Calculated properties

## cubic ordered BaZr₀.₅Ti₀.₅Se₃ (Fm-3m, cubic)
DFT (r2SCAN) results
formation energy: -1.77 eV atom⁻¹

## tetragonal NbLi₃O₄ (I-42m, tetragonal)
optB86b-vdW results
formation energy: -2.59 eV atom⁻¹

## hexagonal Zn₃RhZr₃Ge₂ (P-62m, hexagonal)
DFT (PBEsol) results
D(E) averaged from about 0.2 eV below to about 0.2 eV above E_F: 0.341 states/eV per atom
arithmetic mean of the Voigt and Reuss shear moduli: 75.70 GPa
VRH Young's modulus: 192.1 GPa
elastic constant C11: 219.1 GPa
elastic constant C12: 76.90 GPa
elastic constant C13: 111.8 GPa

## monoclinic V₂MgO₆ (C2/m, monoclinic), at 4 GPa
DD-r²SCANH results
theoretical band gap E_g: 4.28 eV

## tetragonal ScY₃Mg₂ (P4/mmm, tetragonal)
hybrid DFT (HSE06) results
formation energy: -0.08 eV atom⁻¹

## triclinic SnGa₂Si₃O₁₁ (P1, triclinic)
HSE06+D3(BJ) results
formation energy: -2.32 eV atom⁻¹

## orthorhombic RhAgW₂ (Pmm2, orthorhombic)
DFT (LDA) results
theoretical band gap E_g: 0.00 eV

## tetragonal GaLiS₂ (I-42d, tetragonal), keeping the LiAlS₂ lattice
DFT (r2SCAN) results
remark: without LO-TO splitting
highest optical phonon frequency at Γ: 385 cm⁻¹